According to MACE-MPA-0 (machine-learned potential), Cr₃W₂V (P4/mmm) has a ΔH_f of 0.0 eV per atom.